## bilayer of a-HfO2 on top of a-Al2O3, Al atom (bonded to 5 O at 1.82 to 1.97 Å; 1.6 Å from the defect's centre; 0.1 Å into the amorphous HfO2 from the interface) at an O vacancy (charge +1; spin moment 1 μB; 1.7 Å into the amorphous HfO2 from the interface) in a stack
HSE06 results
remark: one small model of the interface; includes a wider rearrangement of the stack; the carrier is trapped on other atoms nearby
ground-state IAO charge of Al: 1.27 e

## asymmetric 38° (-1 0 -2)/(-3 0 -1) boundary in a C54-type TiSi2 bicrystal, a-axis shortest, c-axis longest
r2SCAN results
remark: not checked against measurements
grain boundary formation energy: 1.33 J/m²

## C15 Al2Sc [#227]
r2SCAN results
remark: not checked against measurements
S_F, summed over both spins: 22.1 Å⁻²
average carrier speed at the Fermi level: 4.93 ×10⁵ m/s
electronic density of states at the Fermi energy, N(E_F): 0.561 states/(eV atom)

## Ta(CH3C(CH2)CH3)Cl4 adsorbed on Al-terminated Al3Ta(110)
r²SCAN+rVV10//rev-vdW-DF2 results
remark: the same calculation in rev-vdW-DF2 missed its lab check; some starts fell apart, so it may be short-lived
E_f (vs. Ta(s), CH4(g), HCl(g), H2(g)): -1.92 eV

## a-SiO2 (4.1 OH/nm²), Hf atom (bonded to 4 N, and to O of the surface) of intact adsorbed Hf(NEtMe)4, coverage 0.69 × 10¹⁴ cm⁻²
HSE06 ΔSCF on r²SCAN+rVV10 geometries results
remark: not checked against measurements; one small patch, and a learned potential made the glass; the surface is metastable, as it has a lower form; at best metastable, as a reacted form is lower; less sure for a transition metal in a compound
Hf 4f7/2 core-level shift with respect to Hf bound to 4 N in gas-phase TEMAH: 0.70 eV

## CH3N(CH)CH2_ad → CH3N(C)CH2_ad + H_ad on δ-Ni2Si (100) (Ni-terminated, axes b < a < c)
rev-vdW-DF2 results
remark: this method missed its lab check
activation energy from the adsorbed reactant: 0.90 eV

## CO2* on Al/Co-terminated CoAl(110)
RPBE//rev-vdW-DF2 results
remark: the same calculation in rev-vdW-DF2 missed its lab check
adsorption energy (negative values indicate binding): 0.01 eV
formation energy E_f with respect to gaseous H2O, CH4 and H2: 2.03 eV

## amorphous indium zinc oxide with an atomic In:Zn ratio of 2:1, O atom (neighbours In at 2.17 Å (which has 6 O), In at 2.20 Å (3 O), In at 2.23 Å (6 O), In at 2.34 Å (6 O); 3.5 Å from the defect) at an O vacancy (charge 0; the missing O was bonded to 3 In; nearest metals In at 1.7 Å, In at 1.8 Å, In at 2.8 Å, In at 3.3 Å and In at 3.7 Å)
LAK on r²SCAN geometries results
remark: such values missed their lab check; a learned potential made the glass
¹⁷O quadrupolar coupling constant C_Q: -2.47 MHz
η_Q: 0.82